Computed values

Within r²SCAN, the C54 TiSi2(001) / 4 atomic planes of hcp Ru(0001) / C54 TiSi2(001) junction (listed from the bottom up, matched at 1:3:1 surface cells, strained by up to 1.4%, close-packed rows parallel, with a the shortest axis and c the longest) (remark: an idealized interface) is found to have a net Bader charge per area of the lower TiSi2 of 5.2 e/nm², a net Bader charge per area of the Ru of -10.5 e/nm² and a net Bader charge per area of the upper TiSi2 of 5.2 e/nm².

the C54 TiSi2(001) / 7 atomic planes of Ta-terminated rock-salt TaN(111) / C54 TiSi2(001) junction (listed from the bottom up, matched at 3:7:3 surface cells, strained by up to 0.4%, each crystal's close-packed rows turned from the last one's by 18° then 18°, with a the shortest axis and c the longest) was studied in r²SCAN (remark: an idealized interface; a lower structure may exist), where its net Bader charge per area of the lower TiSi2 equals -2.1 e/nm², its net Bader charge per area of the TaN equals 4.2 e/nm² and its net Bader charge per area of the upper TiSi2 equals -2.1 e/nm².